Computed values

When AgAlSiTe$_4$ in #82 (+0.8% uniaxial deformation along [001]) is calculated with r2SCAN, the m$_e$* is 0.50 m0.
When BaAl$_2$Ga$_2$O$_7$ in #176 (external pressure of 6 GPa) is calculated with HSE06, the m$_e$* is 0.39 m0.
When W3MoO12 in Pmm2 (-0.5% biaxial strain in the (010) plane) is calculated with PBEsol (remark: doubtful), the m$_e$* is 0.23 m0.
When C10H10O4S2 in P-1 is calculated with MVS, the m$_e$* is 1.76 m0.
When FeSi$_2$ (iron disilicide) in #64 (biaxial ε$_∥$ = -2%, (010) plane) is calculated with PBEsol (remark: doubtful: two programs disagree under PBEsol), the m$_e$* is 4.38 m0.
When C5H4N2O2 in P21/m is calculated with rVV10 (remark: doubtful), the m$_e$* is 2.95 m0.
When Ga3Se2S in P3m1 (+0.75% biaxial strain in the (0001) plane) is calculated with HSE06+D3 (remark: doubtful: the cell may not be fully relaxed), the m$_e$* is 0.21 m0.
When RhNaCs2F6 in Fm-3m, #225 is calculated with MS2, the m$_e$* is 1.88 m0.
We ran rSCAN on HgKN3O6 in R3, #146 and found that its m$_e$* is 0.52 m0.
We ran HSE06 on TlSiP in R3m and found that its m$_e$* is 0.05 m0.
We ran LDA on Kr in Fm-3m and found that its m$_e$* is 0.52 m0. Experiment gives Kr (solid, Fm-3m) an electron mass of 0.5 m_e (from Wannier series of methyl iodide impurity, impurity absorption spectra).
When KBe$_2$BO$_3$Br$_2$ in #155 is calculated with r2SCAN, the m$_e$* is 0.43 m0.
When CsKNH$_5$ in #8 is calculated with optB88-vdW, the m$_e$* is 0.95 m0.
We ran rev-vdW-DF2 on C$_{10}$H$_8$Br$_2$Cl$_2$As$_2$Pt in #2 and found that its m$_e$* is 0.79 m0.
We ran r2SCAN on Mg$_2$GaAl$_3$O$_8$ in #160 (+2.4% biaxial strain parallel to (10$\bar{1}$0), zero out-of-plane strain) and found that its m$_e$* is 0.35 m0.
We ran r2SCAN+D4 on C$_{14}$H$_8$S$_2$ in #14 and found that its m$_e$* is 1.97 m0.